With GGA-PBEsol, we obtain for Mn2Co4Ga2C [#139] a transverse elastic wave velocity in the polycrystal of 3.379 km/s and a Debye temperature derived from elastic moduli of 509.8 K. With DFT-LDA, we obtain for Fe5Co2Rh [#139] a transverse elastic wave velocity in the polycrystal of 3.336 km/s and a Debye temperature derived from elastic moduli of 496.4 K. Calculations on ZnCo3Te4O12 [#2] with MACE-MPA-0 (machine-learned potential) (remark: not the ground state) yield a transverse elastic wave velocity in the polycrystal of 2.519 km/s and a Debye temperature derived from elastic moduli of 359.9 K. With GGA-PBEsol, we obtain for Mn2GaGe [I4mm] a transverse elastic wave velocity in the polycrystal of 3.633 km/s, a Debye temperature derived from elastic moduli of 509.2 K and a spin polarisation near the Fermi level of -24.63 %. With MACE-MPA-0 (machine-learned potential), we obtain for Li9Si2Ge [#71] a transverse elastic wave velocity in the polycrystal of 3.277 km/s and a Debye temperature derived from elastic moduli of 438.9 K. With GGA-PBEsol, we obtain for SrMg2CrN4 [#31] a transverse elastic wave velocity in the polycrystal of 3.325 km/s and a Debye temperature derived from elastic moduli of 465.7 K. Calculations on MnMoP2 [#194] with GGA-PBEsol yield a transverse elastic wave velocity in the polycrystal of 4.415 km/s and a Debye temperature derived from elastic moduli of 618.5 K. Calculations on V3Se3S [#8] with MACE-MPA-0 (machine-learned potential) (remark: doubtful: it relaxed to a cell whose proportions differ from the given one's by over 8%) yield a transverse elastic wave velocity in the polycrystal of 2.945 km/s and a Debye temperature derived from elastic moduli of 371.7 K. With PET-MAD-S 1.6 (machine-learned potential), we obtain for Y3Cu2AgAl3 [#174] a transverse elastic wave velocity in the polycrystal of 2.919 km/s and a Debye temperature derived from elastic moduli of 356.1 K. With SevenNet-l3i5 (machine-learned potential), we obtain for Co3CuNi4 [#10] a transverse elastic wave velocity in the polycrystal of 3.137 km/s and a Debye temperature derived from elastic moduli of 471.1 K. Calculations on Fe2InGa3Se8 [#5] with PET-OMat-S (machine-learned potential) yield a transverse elastic wave velocity in the polycrystal of 1.984 km/s and a Debye temperature derived from elastic moduli of 222.3 K. With r2SCAN meta-GGA, we obtain for Hf2SnSiO8 [#44] a transverse elastic wave velocity in the polycrystal of 3.709 km/s and a Debye temperature derived from elastic moduli of 551.9 K. With PET-OMat-S (machine-learned potential), we obtain for Co2IrPtAl12 [#6] a transverse elastic wave velocity in the polycrystal of 2.571 km/s and a Debye temperature derived from elastic moduli of 346.3 K. Calculations on Zr7TiSi4 [#38] with PET-OMat-S (machine-learned potential) yield a transverse elastic wave velocity in the polycrystal of 3.811 km/s and a Debye temperature derived from elastic moduli of 470.2 K. Calculations on CuAgB2S4 [#82] with r2SCAN meta-GGA yield a transverse elastic wave velocity in the polycrystal of 3.181 km/s and a Debye temperature derived from elastic moduli of 428.9 K. With MACE-MPA-0 (machine-learned potential), we obtain for Cu6BiSbTe8 [#38] a transverse elastic wave velocity in the polycrystal of 1.255 km/s and a Debye temperature derived from elastic moduli of 137.3 K. With r2SCAN meta-GGA, we obtain for Ag3RhPt5 [Fmm2] a transverse elastic wave velocity in the polycrystal of 1.913 km/s and a Debye temperature derived from elastic moduli of 256.2 K. Calculations on Hf3ZrIr4Ni4 [Cm] with PET-OMat-S (machine-learned potential) yield a transverse elastic wave velocity in the polycrystal of 2.127 km/s and a Debye temperature derived from elastic moduli of 283.4 K. Calculations on Zr5Ta3Rh [#44] with PET-OMat-S (machine-learned potential) yield a transverse elastic wave velocity in the polycrystal of 1.474 km/s and a Debye temperature derived from elastic moduli of 183.0 K. With GGA-PBEsol, we obtain for Ti2TaSi6 [C222] a transverse elastic wave velocity in the polycrystal of 4.905 km/s and a Debye temperature derived from elastic moduli of 667.4 K. Calculations on Cs4Cu3AgO4 [Fmm2] with MACE-MPA-0 (machine-learned potential) yield a transverse elastic wave velocity in the polycrystal of 1.328 km/s and a Debye temperature derived from elastic moduli of 149.2 K. With MACE-MPA-0 (machine-learned potential), we obtain for TaMoWAl [I4/mmm] a transverse elastic wave velocity in the polycrystal of 2.321 km/s and a Debye temperature derived from elastic moduli of 306.4 K. With PET-MAD-S 1.6 (machine-learned potential), we obtain for Sr3Mg3CdLa [#107] a transverse elastic wave velocity in the polycrystal of 1.970 km/s and a Debye temperature derived from elastic moduli of 200.2 K. With GGA-PBEsol, we obtain for Ag2Ga4As2SeS3 [#5] a transverse elastic wave velocity in the polycrystal of 2.260 km/s and a Debye temperature derived from elastic moduli of 268.6 K. Calculations on W4Ta7Mo5 [P-43m] with PET-OMat-S (machine-learned potential) yield a transverse elastic wave velocity in the polycrystal of 2.171 km/s and a Debye temperature derived from elastic moduli of 284.0 K. With PET-OMat-S (machine-learned potential), we obtain for Ti4Mn16Al3Ga [P-43m] a transverse elastic wave velocity in the polycrystal of 3.134 km/s and a Debye temperature derived from elastic moduli of 453.1 K. Calculations on Cu4Si2Se5S [Cm] with PET-OMAD-S (machine-learned potential) yield a transverse elastic wave velocity in the polycrystal of 2.415 km/s and a Debye temperature derived from elastic moduli of 298.5 K. With PET-OMat-S (machine-learned potential), we obtain for ScIn2Ga4AlAs8 [#6] a transverse elastic wave velocity in the polycrystal of 2.315 km/s and a Debye temperature derived from elastic moduli of 260.2 K. With PET-OMat-S (machine-learned potential), we obtain for CaCdFe2Ge4O12 [#5] a transverse elastic wave velocity in the polycrystal of 2.752 km/s and a Debye temperature derived from elastic moduli of 393.7 K. Calculations on Zn2ZrTi2SnO10 [#8] with SevenNet-0 (machine-learned potential) yield a transverse elastic wave velocity in the polycrystal of 3.033 km/s and a Debye temperature derived from elastic moduli of 434.5 K. Calculations on Co3PtAl4 [Im-3m] with PET-OMat-S (machine-learned potential) yield a transverse elastic wave velocity in the polycrystal of 2.539 km/s and a Debye temperature derived from elastic moduli of 366.4 K. Calculations on CoNi5Cu4 [P4/mmm] with GGA-PBEsol yield a transverse elastic wave velocity in the polycrystal of 2.977 km/s and a Debye temperature derived from elastic moduli of 450.4 K.